Al4CuGe2Na2Pt (space group P4mm, No. 99) / r²SCAN / bulk modulus: 75 GPa